Calculated properties

Compound, System, Functional, Remark, Result
cuprite Cu₂O, "Na(Cu) center, charge 0, atom: Cu with 2 O at 1.83 to 1.84 Å, 3.1 Å from the defect", HSE06 ΔSCF on r2SCAN geometries, "such values missed their lab check, which had only other elements", core-level Cu 2p binding-energy shift (relative to the perfect crystal) 0.18 eV
sapphire (Al₂O₃), "Cuᵢ center, charge +1, atom: Cu with 6 O at 2.06 Å and 2 Al at 2.18 to 2.19 Å, part of the defect", r2SCAN ΔSCF, "such values missed their lab check, which had only other elements", core-level Cu 2p binding-energy shift (relative to Cu on Al's site at charge -2) 2.78 eV; initial-state part of the Cu 2p shift (relative to Cu on Al's site at charge -2) 2.64 eV; final-state (screening) part of the Cu 2p shift (relative to Cu on Al's site at charge -2) 0.14 eV